one Ir adatom on Ir(111) with substitutional Mg at x = 0.25 in the first atomic layer by transition-state theory on r2SCAN+rVV10 (remark: not checked against measurements; the added element's arrangement is assumed) -> rate constant k_hop(25 °C) per path, easiest direction 2e-10 s⁻¹, rate constant k_hop(100 °C) per path, easiest direction 5.5e-06 s⁻¹, rate constant k_hop(250 °C) per path, easiest direction 0.62 s⁻¹, rate constant k_hop(400 °C) per path, easiest direction 400 s⁻¹
one Ag adatom on pristine θ-TaN(0001) with Ta termination by transition-state theory on rev-vdW-DF2 (remark: the same calculation in r2SCAN+rVV10 missed its lab check on barriers; only a scale, as the barrier is under 3 kT) -> rate constant k_hop(400 °C) per path, easiest direction 1.1e+11 s⁻¹
single tungsten atom on the (110) face of tantalum by transition-state theory on r2SCAN+rVV10 (remark: this method missed its lab check on barriers) -> rate constant k_hop(25 °C) per path, easiest direction 0.11 s⁻¹, rate constant k_hop(100 °C) per path, easiest direction 52 s⁻¹, rate constant k_hop(250 °C) per path, easiest direction 58000 s⁻¹, rate constant k_hop(400 °C) per path, easiest direction 2.8e+06 s⁻¹
isolated Ru_ad on Cu(111) with a 1/4 ML O adlayer by transition-state theory on PBEsol with r2SCAN+rVV10's prefactor (remark: not checked against measurements; the adatom is metastable, as it's lower once it enters or rearranges the surface; the added element's arrangement is assumed) -> rate constant k_hop(25 °C) per path, easiest direction 2.1e-15 s⁻¹, rate constant k_hop(100 °C) per path, easiest direction 8e-10 s⁻¹, rate constant k_hop(250 °C) per path, easiest direction 0.0018 s⁻¹, rate constant k_hop(400 °C) per path, easiest direction 6.2 s⁻¹
lone copper adatom on a pseudomorphic Ru monolayer film on Rh(111) by transition-state theory on PBEsol (remark: not checked against measurements; the added element's arrangement is assumed; only a scale, as the barrier is under 3 kT) -> rate constant k_hop(250 °C) per path, easiest direction 1.4e+11 s⁻¹, rate constant k_hop(400 °C) per path, easiest direction 2.6e+11 s⁻¹
lone tungsten adatom on a pseudomorphic Re monolayer film on Ru(0001) by transition-state theory on r2SCAN+rVV10 (remark: not checked against measurements; the added element's arrangement is assumed) -> rate constant k_hop(25 °C) per path, easiest direction 5000 s⁻¹, rate constant k_hop(100 °C) per path, easiest direction 280000 s⁻¹, rate constant k_hop(250 °C) per path, easiest direction 2.7e+07 s⁻¹, rate constant k_hop(400 °C) per path, easiest direction 3.4e+08 s⁻¹
a single Ru adatom on Si(111), with one F on each top Si atom by transition-state theory on r2SCAN+rVV10 (remark: this method missed its lab check on barriers; the search for paths was incomplete; a saddle lies slightly off the traced path; it lies within the top layers, so is no ordinary adatom; may depend on the cell and k-mesh; assumes that the spin changes freely along the path; an idealized termination; the prefactor is assumed, and may be tenfold off) -> rate constant k_hop(25 °C) per path, easiest direction 1.1e-16 s⁻¹, rate constant k_hop(100 °C) per path, easiest direction 8e-11 s⁻¹, rate constant k_hop(250 °C) per path, easiest direction 0.00044 s⁻¹, rate constant k_hop(400 °C) per path, easiest direction 2.5 s⁻¹
one Mo adatom on Mo(110) with substitutional Ir at x = 0.25 in the first atomic layer by transition-state theory on RPBE with r2SCAN+rVV10's prefactor (remark: not checked against measurements; the added element's arrangement is assumed) -> rate constant k_hop(25 °C) per path, easiest direction 2.1e-05 s⁻¹, rate constant k_hop(100 °C) per path, easiest direction 0.059 s⁻¹, rate constant k_hop(250 °C) per path, easiest direction 510 s⁻¹, rate constant k_hop(400 °C) per path, easiest direction 78000 s⁻¹